{"formula": "CsAgCdSe2", "sg": "I-4m2, no. 119", "case": "fixed CsAgCdTe2 cell", "xc": "GW (G0W0 from r2SCAN)", "calculated energy band gap [eV]": 1.72}
{"formula": "InGaAl2P2SbAs", "sg": "Cm, no. 8", "case": "biaxially strained by -3% in the (010) plane, cell otherwise fixed", "xc": "PBE0", "calculated energy band gap [eV]": 1.48}
{"formula": "K2Ta2Se3S", "sg": "P3m1, no. 156", "xc": "DFT-LDA", "calculated energy band gap [eV]": 0.70}
{"formula": "Cs2MoF5", "sg": "P4/mmm, no. 123", "xc": "CAM-B3LYP", "calculated energy band gap [eV]": 7.03}
{"formula": "C2H5F6N2Bi", "sg": "P21/c, no. 14", "case": "fixed C2H5F6N2Sb cell", "xc": "r2SCAN+D3(BJ)", "calculated energy band gap [eV]": 3.48}
{"formula": "Pd5Ag2Cu2Sn3", "sg": "Imm2, no. 44", "case": "uniaxial strain ε = -1.2% along [001]", "xc": "DFT (r2SCAN)", "calculated energy band gap [eV]": 0.00}
{"formula": "Hg2Zn5S5Se2", "sg": "R3m, no. 160", "xc": "hybrid DFT (HSE06)", "calculated energy band gap [eV]": 1.71}
{"formula": "Cr3Sn", "sg": "Pm-3n, no. 223", "xc": "AM05", "calculated energy band gap [eV]": 0.00}
{"formula": "Fe5Sn", "sg": "Cmmm, no. 65", "xc": "WC", "calculated energy band gap [eV]": 0.00}
{"formula": "Fr9SbP2", "sg": "Immm, no. 71", "xc": "mBEEF", "calculated energy band gap [eV]": 0.60}
{"formula": "KAlSiO4", "sg": "I-4, no. 82", "case": "(001)-plane biaxial strain: -0.5%", "xc": "hybrid DFT (HSE06)", "calculated energy band gap [eV]": 6.43}
{"formula": "B2 IrAl", "sg": "Pm-3m, no. 221", "case": "(111)-plane biaxial strain: -0.75%", "xc": "hybrid DFT (HSE06)", "calculated energy band gap [eV]": 0.00}
{"formula": "K4Na2SbBi", "sg": "P-6m2, no. 187", "case": "uniaxial strain ε = -2.4% along [1-100]", "xc": "GW (G0W0 from HSE06)", "calculated energy band gap [eV]": 0.87}
{"formula": "Hg9Li", "sg": "Pmmm, no. 47", "xc": "HISS", "calculated energy band gap [eV]": 0.00}
{"formula": "Ba3ZrTi2O9", "sg": "Pmm2, no. 25", "case": "at 3 gigapascals", "xc": "DFT (r2SCAN)", "calculated energy band gap [eV]": 2.60}
{"formula": "Ca6HfS8", "sg": "Fm-3m, no. 225", "case": "+3% uniaxial deformation along [111], cell otherwise fixed", "xc": "SOGGA11-X", "calculated energy band gap [eV]": 5.12}
{"formula": "InAl4PSb4", "sg": "I-4", "case": "at 1.5 GPa", "xc": "M05", "calculated energy band gap [eV]": 2.50}
{"formula": "ZrAu3", "sg": "Pmmn", "case": "+3% biaxial strain in the (010) plane, other dimensions held", "xc": "hybrid DFT (HSE06)", "calculated energy band gap [eV]": 0.00}
{"formula": "HNiOCl", "sg": "Cm, no. 8", "case": "parallel spin alignment", "xc": "PBEsol+SOC", "calculated energy band gap [eV]": 0.71}
{"formula": "Ca2Ag2ZrSe4S", "sg": "Cm", "xc": "hybrid DFT (HSE06)", "calculated energy band gap [eV]": 1.06}
{"formula": "Hf2B3C", "sg": "Imm2", "xc": "DFT (r2SCAN)", "calculated energy band gap [eV]": 0.00}
{"formula": "CuIrNiAl", "sg": "Pmmm, no. 47", "xc": "hybrid DFT (HSE06)", "calculated energy band gap [eV]": 0.00}
{"formula": "BiOF", "sg": "R-3m", "xc": "hybrid DFT (HSE06)", "calculated energy band gap [eV]": 4.40, "experimental value": "BiOF (P4/nmm): band gap = 3.6 eV (approximate value)"}
{"formula": "Ge2N2O", "sg": "Cmc21, no. 36", "case": "uniaxial strain ε = -1.5% along [100]", "xc": "BLYP", "calculated energy band gap [eV]": 3.08}
{"formula": "Zr3SnSi", "sg": "Cmmm", "xc": "hybrid DFT (HSE06)", "calculated energy band gap [eV]": 0.00}
{"formula": "Pd7AgCuSn3", "sg": "Imm2, no. 44", "xc": "HISS", "calculated energy band gap [eV]": 0.00}
{"formula": "CrCu2ZnN", "sg": "P4/mmm", "xc": "hybrid DFT (HSE06)", "calculated energy band gap [eV]": 0.00}
{"formula": "CaTiSeO6", "sg": "P312, no. 149", "xc": "hybrid DFT (HSE06)", "calculated energy band gap [eV]": 3.84}
{"formula": "AlIn2N2P", "sg": "P3m1, no. 156", "case": "+3.38% shear, axes [11-20] and [1-100]", "xc": "hybrid DFT (HSE06)", "calculated energy band gap [eV]": 0.00}
{"formula": "Fe6BGe2", "sg": "P-62m, no. 189", "xc": "hybrid DFT (HSE06)", "calculated energy band gap [eV]": 0.00}
{"formula": "MoWO6", "sg": "P4mm, no. 99", "case": "(001)-plane biaxial strain: -1%", "xc": "HSE06@PBE", "calculated energy band gap [eV]": 1.80}
{"formula": "SrCaAu2Pb2", "sg": "P-3m1, no. 164", "xc": "hybrid DFT (HSE06)", "calculated energy band gap [eV]": 0.00}